DFT results

formula  symmetry  system  functional  remark  result
AgAlCoTi  P4mm, #99  -  r2SCAN  -  density of states within about 0.2 eV of the Fermi level 0.868 states/eV per atom; mean Fermi velocity 2.501 10⁵ m/s
RuTi₂W  P4/mmm, #123  -  r2SCAN  -  lattice constant a 3.092 Å; lattice constant c 6.332 Å; density 10.44 g/cm³; mean distance to the nearest neighbour 2.683 Å; shortest distance between two atoms 2.666 Å
Ag₁₀AlAu₂Sn₃  Pmm2, #25  large pair separation  LDA  doubtful  density of states within about 0.4 eV of the Fermi level 0.286 states/eV per atom
Hf₂S₆Sn  P3̄1m, #162  -  LDA  -  hole mass (harmonic mean over directions) 0.842 m_e
La₂LuO₆Y  P2₁/c, #14  neutral yttrium vacancy (V(Y)), simulation box of 40 atoms  r2SCAN  -  net spin moment of the cell 3 μB; largest spin moment on one atom 0.390 μB
La₆RhZn₂  P6̄2m, #189  -  r2SCAN  -  lattice constant a 8.818 Å; lattice constant c 3.890 Å
AsHf₂P (112̄0) surface  R3m, #160  10.9 Å thick film  r²SCAN+SOC  -  work function 3.97 eV
HfNb₂O₈Ti  C2, #5  neutral niobium vacancy (V(Nb)), simulation box of 36 atoms  HSE06  doubtful  spin polarisation near the Fermi level 28.16 %; net spin moment of the cell 0.984 μB